Simulation summary

r2SCAN run on MoPdPt (Pmmm, No. 47) finished: Fermi-level DOS including spin-orbit effects = 0.62 per eV per atom
r2SCAN run on NbIrGa (P-62m, No. 189) finished: Nb 4d partial density of states at the Fermi level per eV per Nb atom = 0.54, Ir 5d partial density of states at the Fermi level per eV per Ir atom = 0.31, Ga 4s partial density of states at the Fermi level per eV per Ga atom = 0.011, Ga 4p partial density of states at the Fermi level per eV per Ga atom = 0.19
r2SCAN+rVV10 run on C₈H₄Cl₂N₂ (C2/c, No. 15) finished: electron effective mass me* at 9° from the (001) normal = 2.8 m_0, electron m* at 9° relative to the a axis = 3.2 m_0, electron effective mass along b = 40 m_0
r2SCAN run on Cu5Zn3 (P4/mmm) finished: Cu 3d orbital occupancy per atom = 9.8, barycentre of the filled part of the Cu 3d band referenced to the Fermi energy = -3.26 eV, Zn 3d orbital occupancy per atom = 10, barycentre of the filled part of the Zn 3d band referenced to the Fermi energy = -7.72 eV